Simulation summary

| compound | space group | system | method | work function [eV] |
|---|---|---|---|---|
| Sc5Co4Pd intermetallic | P4/mmm, #123 | (110) facet, 4.3-Å-thick slab | EV93 | 2.80 |